2H-tungsten diselenide (P63/mmc, hexagonal), Pt_W center; r²SCAN+rVV10 (remark: the spin is unsure); unpaired electrons (charge +1) 1; unpaired electrons (charge -1) 1; unpaired electrons (charge -2) 0.0; local moment on the Pt atom (charge +1, in its PAW sphere) 0.05 μB; local moment on the Pt atom (charge -1, in its PAW sphere) 0.04 μB
zinc-blende indium phosphide (F-43m, cubic), Au_In center, charge-neutral, N↑ − N↓ = 2; hybrid DFT (HSE06) (remark: from a small supercell, whose images affect the defect strongly); on-site force constant of Au (softest direction) 4.0 eV/Å²; on-site force constant of Au (intermediate direction) 4.0 eV/Å²; on-site force constant of Au (stiffest direction) 6.5 eV/Å²
c-boron nitride, N_i center, ground-state configuration in each charge state; hybrid DFT (HSE06) (remark: not checked against measurements); transition level above valence band (+1/0) 1.76 eV; pressure coefficient of the transition level's height above the valence band (+1/0) 1 meV/GPa; pressure coefficient of the transition level's depth below the conduction band (+1/0) 2 meV/GPa
gaseous HfI(NMe2)3, name: tris(dimethylamido)iodohafnium; B2GP-PLYP-D3(BJ)//ωB97X-D3(BJ) (remark: not checked against measurements; probably a little low, as the bonds to iodine come out too short; the ion is at best metastable); anion vertical detachment energy 0.88 eV
CH2 adsorbed on Si(111), with one H on each top Si atom, coverage 0.87 per nm², reacted: CH3 (with H from the surface, on Si); r²SCAN+rVV10; shortest bond from adsorbate C to surface Si 1.89 Å; shortest bond from adsorbate C to surface H 1.09 Å
self-adatom on the (100) surface of face-centered cubic rhodium, bulk-terminated surface; RPBE (remark: the same calculation in r2SCAN missed its lab check); migration barrier 0.88 eV; activation energy of diffusion, formation plus migration 1.53 eV
amorphous Ga-Zn oxide (Ga:Zn = 1:1), O atom (bonded to 4 Zn; 2.92 Å from the defect) at an O vacancy holding one H (charge +1; as H on metal; the missing O was bonded to 2 Ga and 2 Zn; nearest metals Zn at 1.6 Å, Zn at 1.9 Å, Ga at 3.1 Å, Zn at 3.1 Å and Ga at 3.2 Å); HSE06 on r²SCAN geometries (remark: such values missed their lab check; a learned potential made the glass; includes a lasting rearrangement of the glass); quadrupole coupling C_Q of ¹⁷O 1.89 MHz
amorphous Ta2O5 with 4.7 OH per nm², reaction C5H7O2* + H2O → Hacac + OH* at a full inhibitor layer of acetylacetone (enol) (bound by Hacac + OH* → C5H7O2* + H2O; 3.1 per nm²), 1.27 nm² cell; r²SCAN+rVV10 (remark: one patch of a glass that a learned potential made; the slab has a lower form); length of the new O-Ta bond in the product 1.94 Å
EtCOOH adsorbed on bare anatase TiO2(101), coverage 0.86 per nm², intact; r²SCAN+rVV10; deformation energy of the surface 0.40 eV; deformation energy of the adsorbate 0.22 eV; interaction energy of the deformed adsorbate and surface -2.08 eV; nonlocal dispersion term of the adsorption energy -0.34 eV
a-InGaZnO4 at a low density of 4.75 g/cm³, O atom (of a hydroxyl; neighbours Zn at 2.03 Å (which has 4 O), Zn at 2.09 Å (4 O), In at 2.15 Å (5 O); H at 0.980 Å; 0.98 Å from the defect) at interstitial H (charge +1; as a hydroxyl; nearest metals Zn at 2.4 Å, In at 2.5 Å, Zn at 2.8 Å, Zn at 2.9 Å and Ga at 3.2 Å), smeared by 1 eV, energy axis anchored to the peak position measured for ZnO; LAK with a full core hole on r²SCAN geometries (remark: not checked against measurements; a learned potential made the glass; includes a lasting rearrangement of the glass); peak cross-section of the O K-edge absorption (1st of 2 peaks) 0.96 Mb; peak cross-section of the O K-edge absorption (2nd of 2 peaks) 1.28 Mb
α-quartz silica (P3221, trigonal), Sb_Si center, net magnetization 0 μB (q = +1), 1 μB (q = 0); hybrid DFT (HSE06) (remark: such values missed their lab check); relaxation energy (charge +1, from the geometry of charge 0) 2.04 eV; relaxation energy (charge 0, from the geometry of charge +1) 1.70 eV
cubic indium(III) oxide, B_i center, defect charge +3, conc. 1E20 cm-3, temp. 300 K, relaxation-time approx., w/o free-carrier scattering; HSE06 (partly with r²SCAN force constants) + T-matrix and Boltzmann transport (remark: the same calculation in r2SCAN missed its lab check on dopants that give free carriers; the defect's scattering is probably a little low); phonon frequency (below which 50% of the heat is carried) 1.2 THz; phonon mean free path (below which 50% of the heat is carried) 170 nm
Ge-substituted GaAs (F-43m, 3.7% Ge occupancy on the As site, 8.1×10²⁰ cm⁻³), periodically doped with neutral impurities, r2SCAN cell parameters from before doping, excluding SOC; DFT (r2SCAN) (remark: not checked against measurements); Fermi level below the valence band edge (undoped host with as many holes in jellium) 0.251 eV
a-Ga-Zn-O (Ga:Zn = 2:1) containing an H_i defect, number of atoms: 168, sample index: 7; HISS + transition-state theory with r²SCAN prefactors (remark: a learned potential made the glass; the activation energy is too high, to judge by measurements); log10 of the defect's diffusivity in cm²/s (charge +1, at 100 °C) -19.1; log10 of the defect's diffusivity in cm²/s (charge +1, at 200 °C) -15.4; log10 of the defect's diffusivity in cm²/s (charge +1, at 300 °C) -13.0; log10 of the defect's diffusivity in cm²/s (charge +1, at 400 °C) -11.3
the Σ27 (115)[1-10] symmetric tilt grain boundary in bcc W; DFT (r2SCAN); shortest W-W distance 2.52 Å
gaseous pentakis(dimethylamido)niobium (Nb(NMe2)5), N atom (bonded to 2 C and Nb; N-C 1.45 Å, N-Nb 1.99 Å), isolated gas-phase molecule; PBEsol ΔSCF on r²SCAN+rVV10 geometries (remark: its lab check passed, but lacked some of these elements); core-level N 1s binding energy (from the vacuum level, calibrated to one measured line) 403.27 eV; core-level N 1s binding-energy shift (relative to N bonded to 3 H in gaseous NH3) -2.25 eV
W(CO)6(ads) on surface-fluorinated α-phase Al2O3(0001) with 15.3 bridging F per 100 Å², molecular adsorption, coverage 0.73 nm⁻²; r²SCAN+rVV10; shortest nonbonded distance from adsorbate O to surface Al 3.37 Å
Ca-doped m-HfO2 (P21/c), 3.12 cat% Ca, with 1.56% compensating O vacancies, epitaxially strained to the (001) plane of the polar phase at +2% biaxial strain, in its own lowest-energy orientation, single Hf31CaO63 SQS; r²SCAN+rVV10; volume per cation site 34.55 Å³; mean in-plane stress (positive if tensile) -0.3 GPa
monoclinic HfO2 (P21/c), B on Hf's site, charge -1, C1 symmetry, local vibrational mode: the highest of 3; DFT (r2SCAN) (remark: its lab check passed, but had no case like this); isotope shift of the harmonic wavenumber (¹⁰B in place of ¹¹B at the defect's B) 46.6 cm-1; isotope shift of the harmonic wavenumber (¹⁸O in place of ¹⁶O at an O 1.36 Å from the defect's B) -12.0 cm-1
post-reaction complex of the abstraction RuF5 + H → RuF4 + HF in the gas phase, quintet; ωB97X-D3(BJ); entropy at 298 K and 1 bar relative to the separated reactants -68.2 J/(mol K); total Hirshfeld charge on the first reactant's atoms -0.25 e; net spin population on the first reactant's atoms 4.00
gas-phase ion-pair formation e⁻ + Ta(tBu)F4 → Ta(tBu)F3⁺ (rearranged) + F⁻ + e⁻; PBE0-D3(BJ)//ωB97X-D3(BJ) (remark: not checked against measurements); thermochemical threshold energy at 0 K 9.16 eV
pair of neutral Sc and Ti atoms in vacuum, lowest electronic state found, classical scattering, repulsive part of the potential, vs. center-of-mass energy; scalar-relativistic ωB97M-V (remark: not checked against measurements); momentum-transfer cross section (at 100 eV) 3.21 Å²; momentum-transfer cross section (at 300 eV) 1.88 Å²; momentum-transfer cross section (at 1000 eV) 0.969 Å²; momentum-transfer cross section (at 3000 eV) 0.452 Å²
non-crystalline In–Ga–Zn oxide with [In]:[Ga]:[Zn] = 1:3:6, Zn atom (neighbours O at 1.88, 1.96, 2.03 and 2.06 Å; nearest metal Zn at 2.80 Å; 2.29 Å from the defect) at an O vacancy (charge +1; the missing O was bonded to 1 Ga and 3 Zn; nearest metals Zn at 1.8 Å, Zn at 2.1 Å, Zn at 2.3 Å, Ga at 2.7 Å and Zn at 2.9 Å); DFT (r2SCAN) (remark: not checked against measurements; a learned potential made the glass; the isotropic part lacks core polarization; this form is never the stable one in HSE06); isotropic ⁶⁷Zn hyperfine coupling -4.5 MHz; principal ⁶⁷Zn hyperfine value (smallest in size) -3.7 MHz; principal ⁶⁷Zn hyperfine value (middle in size) -4.4 MHz; principal ⁶⁷Zn hyperfine value (largest in size) -5.3 MHz
pair of neutral La and Hg atoms in vacuum, most stable electronic state found within the spin-unrestricted approach; scalar-relativistic r²SCAN; expectation value of S² (1.5 Å apart) 0.76; expectation value of S² (1.6 Å apart) 0.76; expectation value of S² (1.8 Å apart) 3.76; expectation value of S² (2 Å apart) 3.76; expectation value of S² (2.2 Å apart) 3.76; expectation value of S² (2.4 Å apart) 3.76
amorphous In-Ga-Zn oxide (In:Ga:Zn = 1:1:4), O atom (bonded to 3 Zn; to 4 Zn without the defect; 1.81 Å from the defect) at interstitial H (charge -1; as a hydroxyl; nearest metals Zn at 2.2 Å, Zn at 2.7 Å, In at 2.7 Å, Zn at 2.7 Å and Zn at 2.8 Å); LAK on r²SCAN geometries (remark: such values missed their lab check; a learned potential made the glass; it may ionize in a larger cell; metals trap two of the electrons, and in HSE06 such forms are almost never as stable as charge +1); quadrupole coupling C_Q of ¹⁷O 3.44 MHz
In-Zn-O in the amorphous phase (In:Zn at. ratio 1:3), Zn atom (bonded to 4 O; 2.99 Å from the defect) at interstitial H (charge -1; as a hydroxyl; nearest metals Zn at 2.3 Å, Zn at 2.5 Å, Zn at 2.6 Å, In at 2.7 Å and Zn at 3.0 Å); LAK on r²SCAN geometries (remark: such values missed their lab check; a learned potential made the glass; it may ionize in a larger cell; metals trap two of the electrons, and in HSE06 such forms are almost never as stable as charge +1); quadrupole coupling C_Q of ⁶⁷Zn 11.4 MHz
H:Si(001)-2×1, reaction GeH3SiH3(g) + H* → GeH3* + SiH4(g) (exchange with a surface group; the molecule's Ge atom gives one of its own H atoms to the leaving group, and takes the surface's) at a surface Ge atom next to Ge, calculated in a cell of 2.36 square nanometers; transition-state theory on r²SCAN+rVV10 (remark: not checked against measurements); log10 of the rate of crossing the barrier in s⁻¹ (from the gas at 1 Torr, per free site, 400 °C) -6.7; log10 of the rate of crossing the barrier in s⁻¹ (from the gas at 1 Torr, per free site, 600 °C) -4.5; log10 of the rate of crossing the barrier in s⁻¹ (from the gas at 1 Torr, per free site, 800 °C) -3.0; log10 of the rate of crossing the barrier in s⁻¹ (from the gas at 1 Torr, per free site, 1000 °C) -2.0; log10 of the rate constant of crossing the barrier in s⁻¹ (from the adsorbed state, 400 °C) 2.2; log10 of the rate constant of crossing the barrier in s⁻¹ (from the adsorbed state, 600 °C) 4.8
Ga-site Hf with added H close to the a-Al2O3/a-InGaZnO4 interface, 3.8 Å from interface 1 on the amorphous InGaZnO4 side; hybrid DFT (HSE06) (remark: one site in one model; includes a wider rearrangement of the stack; not checked against measurements); binding energy (positive if bound) relative to interstitial H 4.7 Å into the amorphous InGaZnO4 (Fermi level at the VBM of amorphous InGaZnO4) -0.19 eV; binding energy (positive if bound) relative to interstitial H 4.7 Å into the amorphous InGaZnO4 (Fermi level at mid-gap of amorphous InGaZnO4) -0.19 eV; binding energy (positive if bound) relative to interstitial H 4.7 Å into the amorphous InGaZnO4 (Fermi level at the CBM of amorphous InGaZnO4) -0.19 eV
SiMe2Cl2 adsorbed on bare Ge(100), with buckled dimers (p(2×2)), molecular adsorption, coverage 0.78 nm⁻²; r²SCAN+rVV10 (remark: at best metastable, as a reacted form is lower in r2SCAN+rVV10); net Bader charge on the adsorbate 0.01 e; vacuum level shift on adsorption -0.26 eV
the reaction TaHCl4* + H* → TaCl4* + H2* on Al-terminated Al3Ta(110); harmonic transition-state theory on rev-vdW-DF2 (remark: this method missed its lab check on barriers; the program warned about an electronic state); log10 of the backward rate constant in s⁻¹ (300 °C, per site at unit coverages) -0.7
gas-phase dissociative electron attachment e⁻ + InMe(NMe2) → InMe + NMe2⁻; B2GP-PLYP-D3(BJ)//ωB97X-D3(BJ) (remark: not checked against measurements); thermochemical threshold energy at 0 K 0.60 eV
Hf substituting for one Ir atom 0.7 Å beneath the stepped Ir(211) surface; rev-vdW-DF2; height of Hf above the clean surface's top atoms -0.47 Å; displacement of Hf from the lattice site 0.25 Å; distance from Hf to the nearest Ir 2.67 Å; Bader charge of Hf 1.65 e; largest displacement of a host atom 0.07 Å